Q: What does r2SCAN give for a (0001) slab of lanthanum nickel silicide LaNi₂Si [R-3m, No. 166] (Ni termination above Si and, on the other side, La termination above Ni)?
A: The γ_avg is 1.43 J m-2 and the average isotropic surface stress (positive = tensile) is -0.1 N/m.

Q: What does r²SCAN+rVV10 give for the (01-12) surface of SnGe3Te4 [R3m] (ending in Sn over 2 Te and, on the other side, ending in Ge over 2 Te)?
A: The γ_avg is 0.54 J m-2 and the average isotropic surface stress (positive = tensile) is 0.5 N/m.

Task: estimate the r2SCAN result for the (11-20) surface of Ni3S2 [R32] (ending in Ni over 2 Ni and, on the other side, ending in 2 S over 2 Ni).
Answer: γ_avg 1.12 J m-2 and average isotropic surface stress (positive = tensile) 0.1 N/m

Task: estimate the r2SCAN result for a (100) slab of vanadium cobalt boride V₃Co₂₀B₆ [Fm-3m, No. 225] (B termination above 2 V and, on the other side, 4 Co termination above 4 Co and VCo₄B₄).
Answer: γ_avg 2.90 J m-2 and average isotropic surface stress (positive = tensile) 1.2 N/m

Task: estimate the r²SCAN+U result for the (10-11) surface of SrZnNiF6 [P-31c] (ending in F (out of SrF2) over Zn, F, F, F and Ni and, on the other side, ending in F over SrF (out of SrF2) and Zn).
Answer: γ_avg 0.69 J m-2, occupied surface-state level above the bulk VBM 0.45 eV, bulk CBM minus lowest unoccupied surface-state energy 0.43 eV and average isotropic surface stress (positive = tensile) 0.1 N/m

Q: What does r2SCAN give for a (100) slab of Sc-Mg-Co compound ScMgCo₄ [F-43m, No. 216] (Mg termination above 2 Co and, on the other side, 2 Co termination above Sc)?
A: The γ_avg is 2.13 J m-2 and the average isotropic surface stress (positive = tensile) is 2.0 N/m.

Task: estimate the r2SCAN result for a (10-11) slab of Y-Ir-Al compound Y₁₀IrAl₃ [P6₃/mmc, No. 194] (2 Y termination above 2 Y and 3 Y and, on the other side, Y termination above 2 Al).
Answer: γ_avg 1.18 J m-2 and average isotropic surface stress (positive = tensile) 1.1 N/m

Task: estimate the r2SCAN result for the (40-1) surface of CoZr2S4 [Cm] (ending in 2 S over 2 Zr and, on the other side, ending in CoS2 over Co).
Answer: γ_avg 0.46 J m-2 and average isotropic surface stress (positive = tensile) 0.2 N/m

Q: What does r2SCAN give for the (132) surface of HgZn2S3 [Fdd2] (ending in HgZn2S3 over HgZn2S3)?
A: The γ_avg is 0.42 J m-2 and the average isotropic surface stress (positive = tensile) is 0.2 N/m.

Q: What does r2SCAN give for a (101) slab of tantalum phosphide TaP [I4₁md, No. 109] (half a plane of P termination above Ta and, on the other side, half a plane of P termination above P and Ta)?
A: The γ_avg is 2.61 J m-2 and the average isotropic surface stress (positive = tensile) is 2.1 N/m.

Q: What does r2SCAN give for the (001) surface of Cd2GeSiP4 [I-4] (ending in half a plane of CdGe over 2 P)?
A: The γ_avg is 1.01 J m-2, the bulk CBM minus lowest unoccupied surface-state energy is 0.93 eV and the average isotropic surface stress (positive = tensile) is 0.7 N/m.

Q: What does r2SCAN give for a (111) slab of titanium vanadium nitride Ti₇VN₈ [Fm-3m, No. 225] (half a plane of Ti termination above 4 N)?
A: The γ_avg is 3.11 J m-2 and the average isotropic surface stress (positive = tensile) is 0.1 N/m.

Task: estimate the r2SCAN result for the Ti₆Si₂P(0001) surface [P-62m, No. 189] (Ti₃Si₂ termination above Ti₃P and, on the other side, Ti₃P termination above Ti₃Si₂).
Answer: γ_avg 2.31 J m-2 and average isotropic surface stress (positive = tensile) 1.3 N/m

Task: estimate the r2SCAN result for the V₂CAs MAX phase(0001) surface (As termination above V and, on the other side, V termination above C).
Answer: γ_avg 2.03 J m-2 and average isotropic surface stress (positive = tensile) 5.5 N/m

Q: What does r2SCAN give for a (01-1) slab of lanthanum gadolinium oxide La₅Gd₃O₁₂ [P1, No. 1] (LaO₂ termination above LaGdO₂ and O and, on the other side, O termination above La₂GdO₃)?
A: The γ_avg is 0.98 J m-2, the occupied surface-state level above the bulk VBM is 0.20 eV, the bulk CBM minus lowest unoccupied surface-state energy is 0.46 eV and the average isotropic surface stress (positive = tensile) is 0.3 N/m.

Q: What does r2SCAN give for a (101) slab of Nb-Ru-Pt-Sn compound Nb₂RuPtSn₂ [I-42d, No. 122] (half a plane of Pt termination above NbSn and Pt and, on the other side, half a plane of Pt termination above NbSn and Ru)?
A: The γ_avg is 2.19 J m-2 and the average isotropic surface stress (positive = tensile) is 1.8 N/m.

Task: estimate the r2SCAN result for the (100) surface of cubic perovskite SrNbO3 [Pm-3m] (ending in SrO over NbO2 and, on the other side, ending in NbO2 over SrO).
Answer: γ_avg 1.31 J m-2 and average isotropic surface stress (positive = tensile) 1.8 N/m

Q: What does r2SCAN give for a (01-12) slab of calcium hafnium sulfide CaHf₄S₈ [R-3m, No. 166] (2 S termination above 2 Hf and, on the other side, 2 S termination above CaHf₂)?
A: The γ_avg is 0.58 J m-2 and the average isotropic surface stress (positive = tensile) is 0.6 N/m.

Task: estimate the r2SCAN result for the Li₂CoGeS₄(011) surface [Pc, No. 7] (half a plane of Li termination above LiS and, on the other side, half a plane of Li termination above S).
Answer: γ_avg 0.48 J m-2, bulk CBM minus lowest unoccupied surface-state energy 0.26 eV and average isotropic surface stress (positive = tensile) 0.2 N/m

Task: estimate the r2SCAN result for the (10-10) surface of BaPt3Au2 [P6/mmm] (ending in Au over 2 Pt and, on the other side, ending in BaPt over Au).
Answer: γ_avg 1.29 J m-2 and average isotropic surface stress (positive = tensile) 1.5 N/m

Q: What does r2SCAN give for a (110) slab of strontium manganese oxide SrMn₇O₁₂ [Im-3, No. 204] (2 O termination above O and, on the other side, 2 O termination above Mn₄O₂)?
A: The γ_avg is 1.18 J m-2 and the average isotropic surface stress (positive = tensile) is 3.0 N/m.

Q: What does r2SCAN give for the (10-11) surface of V4GaAlN2 [P-6m2] (ending in Ga over V and N and, on the other side, ending in V over N)?
A: The γ_avg is 1.92 J m-2 and the average isotropic surface stress (positive = tensile) is 1.4 N/m.

Task: estimate the r2SCAN result for the (10-10) surface of LiDySn [P63mc] (ending in Li2Sn2 over 2 Dy and, on the other side, ending in Li2Sn2 over Dy).
Answer: γ_avg 1.24 J m-2 and average isotropic surface stress (positive = tensile) 0.6 N/m

Task: estimate the r²SCAN+rVV10 result for a (101) slab of indium bismuth antimonide In₂BiSb [I-42d, No. 122] (In termination above Bi and, on the other side, Bi termination above In).
Answer: γ_avg 0.69 J m-2 and average isotropic surface stress (positive = tensile) 1.5 N/m